{"compound": "AgNO3 (lunar caustic)", "space_group": "R-3c", "system": "Hg-on-Ag substitution, 1 of 6 replaced", "method": "r2SCAN", "substitution energy [eV]": 0.99}
{"compound": "In6AlP6Sb", "space_group": "R3m", "system": "neutral In vacancy (site 3 of 6), 42-atom cell", "method": "r2SCAN", "average displacement of first-nearest-neighbor atoms away from the defect site [angstrom]": -0.687, "largest displacement of a host atom [angstrom]": 2.455}
{"compound": "TlCuHfS3", "space_group": "Cmcm", "system": "N-on-S substitution (3-fold site), 1 of 18 replaced", "method": "HSE06", "computed width of the largest electronic gap close to EF [eV]": 1.626, "computed HOMO-LUMO gap [eV]": 0.000}
{"compound": "CaPdGa2Ge", "space_group": "I4mm", "method": "r2SCAN", "formation enthalpy [eV/atom]": -0.64}
{"compound": "HfNb3C4", "space_group": "Cmmm", "system": "Sc substituting for Nb (site 1 of 2), 1 in 12", "method": "MACE-MPA-0 (machine-learned potential)", "substitution energy [eV]": -0.32}
{"compound": "Ta3Ni", "space_group": "Pm-3n", "system": "neutral Ni-site vacancy, supercell size: 32 atoms, chemical potential limit: Ni-rich", "method": "PBEsol", "defect formation energy [eV]": 3.79}
{"compound": "Ti2VGe6", "space_group": "C222", "system": "(001) face, 13.4-Å-thick slab", "method": "r2SCAN", "nearest-neighbor distance averaged over all atoms [angstrom]": 2.590, "distance between the top and bottom atomic planes of the slab [angstrom]": 11.26, "smallest interatomic separation [angstrom]": 2.577}
{"compound": "HCoOCl", "space_group": "P6_3mc", "method": "r2SCAN", "unit cell dimension a [angstrom]": 3.360, "unit-cell edge length c [angstrom]": 10.26}
{"compound": "Fr2NiH2F2", "space_group": "Fmmm", "method": "PBEsol", "E_mix (ref. Fr2NiH4 and Fr2NiF4, both I4/mmm) [meV/atom]": 26.79}
{"compound": "RbNiC2N2Cl", "space_group": "I4/mmm", "system": "neutral Cl-on-N antisite, 28-atom cell", "method": "PBEsol+U", "cell spin magnetic moment [μB]": 4, "max. atomic spin moment ms [μB]": 1.770}
{"compound": "ordered CdSe0.5Te0.5", "space_group": "Pmc2_1", "system": "(010) face, 7.7-Å-thick slab", "method": "HSE06", "surface energy σ [J m-2]": 0.22}
{"compound": "SrZn2Ge2", "space_group": "P4/nmm", "method": "rev-vdW-DF2", "remark": "doubtful: it includes the strain energy of another functional's geometry", "formation enthalpy [eV/atom]": -0.37}